At the PBEsol level, the neutral La vacancy in CuLaSb2 (#129) (32-atom cell, μi = μi(pure element)) shows a formation energy of 4.40 eV.

According to PBE, a neutral Nb antisite on the Mo site in MoNbN2 (#25) (32-atom cell, μi = μi(pure element)) has a formation energy of -1.66 eV.

According to LDA, neutral H in an interstitial position in Hf6O (#163) (42-atom cell, Hf-rich growth conditions) (remark: doubtful: it includes the strain energy of another functional's geometry) has a formation energy of -0.61 eV.

According to PET-OMat-S (machine-learned potential), the neutral Se vacancy in Zn2SeTe (#115) (32-atom cell, μi = μi(pure element)) has a formation energy of 3.16 eV.

At the PET-OMAD-S+D3(BJ) (machine-learned potential) level, the neutral N vacancy (next to 6 In) in InScN2 (#166) (32-atom cell, μi = μi(pure element)) shows a formation energy of 1.51 eV.

At the LDA level, the neutral C vacancy in 2H-carborundum (36-atom cell, C-rich growth conditions) (remark: doubtful: it includes the strain energy of another functional's geometry) shows a formation energy of 4.72 eV.

At the r2SCAN level, a neutral Ge vacancy in Sc4Co7Ge6 (Im-3m) (34-atom cell, from the pure elements) shows a formation energy of 3.46 eV.

At the MACE-MPA-0 (machine-learned potential) level, the neutral Pd vacancy (site 1 of 2) in PdSeS (#14) (24-atom cell, μi = μi(pure element)) (remark: doubtful: it relaxed to a cell whose proportions differ from the given one's by over 8%) shows a formation energy of 1.70 eV.

At the r2SCAN+rVV10 level, a neutral N interstitial in YIr2Si2 (I4/mmm) (25-atom cell, from the pure elements) shows a formation energy of -0.46 eV.

According to SevenNet-0 (machine-learned potential), the neutral Si vacancy (site 5 of 8) in GeSi4 (#160) (30-atom cell, Si-rich growth conditions) has a formation energy of 2.34 eV.

At the r2SCAN level, the neutral Zn vacancy (site 1 of 2) in Zn3SiGe2N6 (#12) (36-atom cell, μi = μi(pure element)) shows a formation energy of 2.40 eV.

According to LDA, the neutral Cd self-interstitial in PtCdF6 (#148) (32-atom cell, μi = μi(pure element)) (remark: doubtful: it includes the strain energy of another functional's geometry) has a formation energy of -0.75 eV.

According to MACE-MPA-0 (machine-learned potential), the neutral S vacancy (site 2 of 2) in Sn2S3Te (#46) (24-atom cell, μi = μi(pure element)) has a formation energy of 1.09 eV.

According to PBEsol+D3, a neutral As vacancy (next to 4 Al) in GaAl2As3 (P3m1) (24-atom cell, from the pure elements) (remark: doubtful: it includes the strain energy of another functional's geometry) has a formation energy of 3.87 eV.

At the vdW-DF-cx level, the neutral O vacancy (next to 4 Mg and 2 Zn) in Zn2Mg5O7 (#12) (56-atom cell, μi = μi(pure element)) (remark: doubtful: it includes the strain energy of another functional's geometry) shows a formation energy of 6.09 eV.

At the LDA level, a neutral Ta vacancy in TaZrS4 (P2/m) (24-atom cell, from the pure elements) (remark: doubtful: it includes the strain energy of another functional's geometry) shows a formation energy of 4.63 eV.

At the r2SCAN level, a neutral Sb vacancy (5-fold site) in AgTa2Sb3 (P-4m2) (24-atom cell, from the pure elements) shows a formation energy of 3.51 eV.

According to PBEsol, a neutral N interstitial in epsilon-Ti2N (P42/mnm) (24-atom cell, Ti-rich) has a formation energy of 2.71 eV.

According to LDA, the neutral O vacancy (site 6 of 6) in AlInZn3O6 (#160) (33-atom cell, μi = μi(pure element)) (remark: doubtful: it includes the strain energy of another functional's geometry) has a formation energy of 4.90 eV.

At the PBEsol level, the neutral Co vacancy in Co2Nb (#227) (24-atom cell, Co-rich growth conditions) shows a formation energy of 2.28 eV.

At the MACE-MPA-0 (machine-learned potential) level, the neutral Ta vacancy (site 1 of 2) in Ta2ScYO8 (#3) (24-atom cell, μi = μi(pure element)) shows a formation energy of 17.56 eV.

According to PBE+D3(BJ), the neutral Se vacancy (site 1 of 7) in TaHf3Se7Te (#156) (36-atom cell, μi = μi(pure element)) has a formation energy of 3.69 eV.

According to rVV10, the neutral Se vacancy (site 1 of 3) in Bi4Se3Te3 (#8) (30-atom cell, μi = μi(pure element)) has a formation energy of 2.04 eV.

According to optB88-vdW, a neutral O vacancy in CdO (Fm-3m) (32-atom cell, O-rich) has a formation energy of 3.12 eV.

At the PBEsol level, neutral H in an interstitial position in alpha-trisilicon tetranitride (#159) (28-atom cell, Si-rich growth conditions) shows a formation energy of 3.62 eV.

According to r2SCAN, a neutral Ni vacancy in CoNiSi4 (R-3m) (24-atom cell, from the pure elements) has a formation energy of 2.98 eV.

According to LAK, neutral Li in an interstitial position in Ga4Se3S (#156) (32-atom cell, μi = μi(pure element)) (remark: doubtful: it includes the strain energy of another functional's geometry) has a formation energy of 0.33 eV.

At the PBE level, the neutral O vacancy (site 2 of 2) in ZrHfSi2O8 (#119) (36-atom cell, μi = μi(pure element)) (remark: doubtful: it includes the strain energy of another functional's geometry) shows a formation energy of 5.29 eV.

According to PBE, the neutral N vacancy (next to 2 Ti and 4 Zr) in TiZrN2 (#59) (32-atom cell, μi = μi(pure element)) has a formation energy of 2.95 eV.

According to PET-OMat-S (machine-learned potential), a neutral Hf antisite on the Mo site in MoHfCN (#156) (36-atom cell, μi = μi(pure element)) has a formation energy of -0.39 eV.

At the PET-MAD-S 1.6 (machine-learned potential) level, the neutral S vacancy (site 2 of 4) in 6R-tantalum disulphide (24-atom cell, Ta-rich growth conditions) (remark: doubtful: it includes the strain energy of another functional's geometry) shows a formation energy of 1.46 eV.

According to PET-MAD-S 1.6 (machine-learned potential), a neutral Sb antisite on the Te site (site 5 of 6) in BiSbTe2 (#156) (36-atom cell, μi = μi(pure element)) (remark: doubtful: it relaxed to a cell whose proportions differ from the given one's by over 8%) has a formation energy of 0.85 eV.